{"formula": "ordered Na₁.₅Li₀.₅BF₅", "sg": "C2/m", "xc": "r2SCAN meta-GGA", "remark": "doubtful: the cell and its end members may not have kept one structure", "E_mix (ref. Li₂BF₅ and Na₂BF₅, both I41/amd) [meV/atom]": -1.376}
{"formula": "TiO₃", "sg": "Cmcm", "xc": "rev-vdW-DF2", "calculated band-gap energy [eV]": 2.15}
{"formula": "SrHfV₂O₈", "sg": "P3̄m1", "xc": "GGA-PBEsol", "V/N [Å^3/atom]": 15.4}
{"formula": "ordered Mg₀.₂₅Cd₀.₇₅S₀.₂₅Te₀.₇₅", "sg": "Pm", "xc": "HSE06 hybrid DFT", "V/N [Å^3/atom]": 32.2}
{"formula": "Ba3MoO6", "sg": "C2/m", "xc": "vdW-DF3-opt1", "calculated band-gap energy [eV]": 1.97}
{"formula": "Mo₃AlGa₂Sb₃", "sg": "Fmm2", "xc": "DFT-LDA", "calculated band-gap energy [eV]": 0.00}
{"formula": "PdPt5", "sg": "C2/m", "xc": "PET-MAD-S 1.6 (machine-learned potential)", "lowest optical-branch frequency at the BZ center (negative for an imaginary mode) [cm^-1]": 60.41}
{"formula": "VFeO₃", "sg": "R3", "xc": "r2SCAN meta-GGA", "net magnetization [μB/atom]": 0.39, "lab value": "VFeO3 (phase not stated): saturation moment per atom = 0.03 μB (4.2 K, at 11 kG, weak net moment, vibrating coil magnetometer)"}